Simulation summary

r²SCAN+rVV10 with HSE06 band edges predicts that zirconia(−111) (baddeleyite type) with a copper(001) overlayer has a Schottky barrier to the conduction band of 1.44 eV. In experiments on Cu on ZrO2, the Schottky barrier for electrons is 3.25 eV (ALD film on (100) Si, internal photoemission). r²SCAN+rVV10 with HSE06 band edges gives I4/mcm Ta2Ni(211) on Cm AlGa3N4(010) [wurtzite (11-20)] (remark: this method failed a lab check: a barrier's change between two metals on one substrate) a Schottky barrier to the conduction band of 1.21 eV and a Schottky barrier to the valence band of 2.52 eV. r²SCAN with HSE06 band edges gives Mo on Ge(001) a Schottky barrier to the conduction band of 0.558 eV and a Schottky barrier to the valence band of 0.0944 eV. r²SCAN+rVV10 with HSE06 band edges gives AgMg(110) on ZrO2(001) (baddeleyite structure) a Schottky barrier to the conduction band of 0.867 eV. r²SCAN+rVV10 with HSE06 band edges gives alumina(11−20) (corundum type) with a tantalum(110) overlayer a Schottky barrier to the conduction band of 2.93 eV. r²SCAN+rVV10 with HSE06 band edges gives a L12 NbRh3(110)/monoclinic alumina(100) stack (remark: this method failed a lab check: a barrier's change between two metals on one substrate) a Schottky barrier to the conduction band of 2.50 eV and a Schottky barrier to the valence band of 4.14 eV. r²SCAN+rVV10 with HSE06 band edges predicts that Fm-3m NiSi2(111) on Cm AlGa3N4(010) [wurtzite (11-20)] (remark: this method failed a lab check: a barrier's change between two metals on one substrate) has a Schottky barrier to the conduction band of 1.12 eV and a Schottky barrier to the valence band of 2.61 eV. r²SCAN+rVV10 with HSE06 band edges gives fluorite-type strontium fluoride (110) with a gallium(010) overlayer a Schottky barrier to the conduction band of 3.72 eV. r²SCAN with HSE06 band edges gives the SiGe(110)–Ti5Ge3 interface a Schottky barrier to the conduction band of 0.441 eV and a Schottky barrier to the valence band of 0.593 eV. r²SCAN+rVV10 with HSE06 band edges predicts that Pm-3m NdHg(111) on P42/mnm ZnSb2O6(101) (remark: this method failed a lab check: a barrier's change between two metals on one substrate; 4f levels left out) has a Schottky barrier to the conduction band of -0.687 eV and a Schottky barrier to the valence band of 3.50 eV. r²SCAN+rVV10 with HSE06 band edges gives P6/mmm ZrB2(10-11) on P63/mmc BaAgP(0001) (remark: this method failed a lab check: a barrier's change between two metals on one substrate) a Schottky barrier to the conduction band of 0.935 eV and a Schottky barrier to the valence band of -0.200 eV. r²SCAN+rVV10 with HSE06 band edges predicts that a tetragonal zirconium monosulfide (001)/rhombohedral RbLuSe2(0001) stack (remark: this method failed a lab check: a barrier's change between two metals on one substrate) has a Schottky barrier to the conduction band of 2.64 eV and a Schottky barrier to the valence band of 0.0162 eV. r²SCAN+rVV10 with HSE06 band edges predicts that a hexagonal vanadium aluminum carbide (0001)/orthorhombic lanthanum yttrium oxide (110) stack (remark: this method failed a lab check: a barrier's change between two metals on one substrate) has a Schottky barrier to the conduction band of 2.09 eV and a Schottky barrier to the valence band of 4.26 eV. r²SCAN+rVV10 with HSE06 band edges predicts that a hexagonal cadmium(0001)/cuprite cuprous oxide (111) stack (remark: this method failed a lab check: a barrier's change between two metals on one substrate) has a Schottky barrier to the conduction band of 0.665 eV and a Schottky barrier to the valence band of 1.29 eV. r²SCAN+rVV10 with HSE06 band edges gives P63/mmc AuSn(10-11) on F-43m BeSe(110) (remark: this method failed a lab check: a barrier's change between two metals on one substrate) a Schottky barrier to the conduction band of 1.48 eV and a Schottky barrier to the valence band of 1.85 eV. r²SCAN+rVV10 with HSE06 band edges predicts that a CsCl-type NdHg(110)/triclinic In4Sn3O12(100) stack (remark: this method failed a lab check: a barrier's change between two metals on one substrate; 4f levels left out) has a Schottky barrier to the conduction band of -0.825 eV and a Schottky barrier to the valence band of 3.60 eV. r²SCAN with HSE06 band edges predicts that Yb3Si5 on SiGe(110) has a Schottky barrier to the conduction band of 0.587 eV and a Schottky barrier to the valence band of 0.448 eV. r²SCAN+rVV10 with HSE06 band edges predicts that a rhodium(111) contact to 1L-SnS2 (remark: the sheet didn't stay whole; this method failed a lab check: a barrier's change between two contacts, against spectra) has a Schottky barrier to the conduction band of 0.432 eV and a Schottky barrier to the valence band of 2.03 eV. r²SCAN with HSE06 band edges gives the SiGe(110)–terbium interface (remark: 4f levels left out) a Schottky barrier to the conduction band of 0.545 eV and a Schottky barrier to the valence band of 0.489 eV. r²SCAN+rVV10 with HSE06 band edges predicts that a fcc silver(111)/trigonal silicon nitride (10-10) stack (remark: this method failed a lab check: a barrier's change between two metals on one substrate) has a Schottky barrier to the conduction band of 4.54 eV and a Schottky barrier to the valence band of 1.60 eV. r²SCAN+rVV10 with HSE06 band edges gives a hexagonal Ti2InN(0001)/tetragonal Si3Ge(112) [diamond structure (110)] stack (remark: this method failed a lab check: a barrier's change between two metals on one substrate) a Schottky barrier to the conduction band of 0.208 eV and a Schottky barrier to the valence band of 0.617 eV. r²SCAN+rVV10 with HSE06 band edges gives monolayer ZrS3 on Zn(10-10) (remark: this method failed a lab check: a barrier's change between two contacts, against spectra) a Schottky barrier to the conduction band of 0.119 eV and a Schottky barrier to the valence band of 1.90 eV. r²SCAN+rVV10 with HSE06 band edges gives I4/mmm In(110) on Cmcm InI(111), fit 3 (remark: this method failed a lab check: a barrier's change between two metals on one substrate) a Schottky barrier to the conduction band of 0.814 eV and a Schottky barrier to the valence band of 0.602 eV. r²SCAN+rVV10 with HSE06 band edges predicts that a hexagonal chromium antimonide (10-11)/tetragonal Ca4As2O(001) stack (remark: this method failed a lab check: a barrier's change between two metals on one substrate) has a Schottky barrier to the conduction band of 1.05 eV and a Schottky barrier to the valence band of 0.810 eV. r²SCAN+rVV10 with HSE06 band edges gives an anti-ThCr2Si2-type Gd2BiO2(001)/tetragonal Cu2HgSiTe4(001) stack (remark: this method failed a lab check: a barrier's change between two metals on one substrate; 4f levels left out) a Schottky barrier to the conduction band of 0.463 eV and a Schottky barrier to the valence band of 0.231 eV. r²SCAN+rVV10 with HSE06 band edges gives wolframite-type magnesium tungstate (010) with a silver(111) overlayer a Schottky barrier to the conduction band of 1.05 eV. r²SCAN+rVV10 with HSE06 band edges gives a fcc nickel(111)/trigonal BaMg2P2(10-11) stack (remark: this method failed a lab check: a barrier's change between two metals on one substrate) a Schottky barrier to the conduction band of 0.156 eV and a Schottky barrier to the valence band of 1.60 eV. r²SCAN+rVV10 with HSE06 band edges gives a hexagonal zirconium(10-11)/rock-salt magnesium oxide (100) stack (remark: this method failed a lab check: a barrier's change between two metals on one substrate) a Schottky barrier to the conduction band of 1.95 eV and a Schottky barrier to the valence band of 4.75 eV. r²SCAN+rVV10 with HSE06 band edges predicts that a hexagonal zirconium diboride (10-11)/chalcopyrite silver gallium telluride (110) stack (remark: this method failed a lab check: a barrier's change between two metals on one substrate) has a Schottky barrier to the conduction band of 0.237 eV and a Schottky barrier to the valence band of 0.821 eV. r²SCAN+rVV10 with HSE06 band edges gives a zinc(0001) contact to 1L-ZrS2 (remark: this method failed a lab check: a barrier's change between two contacts, against spectra) a Schottky barrier to the conduction band of 0.317 eV and a Schottky barrier to the valence band of 1.67 eV. r²SCAN+rVV10 with HSE06 band edges gives a bcc tantalum(111)/trigonal SrMg2Bi2(0001) stack (remark: this method failed a lab check: a barrier's change between two metals on one substrate) a Schottky barrier to the conduction band of 0.0661 eV. r²SCAN with HSE06 band edges gives the cadmium selenide (0001)–lithium interface (remark: this method failed a lab check: a barrier's change between two contacts on one III–V crystal; this method failed a lab check: a barrier's change between two nitrides or other such compounds on Si or Ge) a Schottky barrier to the conduction band of -1.22 eV and a Schottky barrier to the valence band of 2.64 eV.